DFT results

- monoclinic Si2GeO6 in C2: HSE06@PBE calculated Eg 6.7 eV
- tetragonal AgO4I(100) surface in I-42m, 5.2 Å thick film: HSE06 E_vac − E_VBM 8.0 eV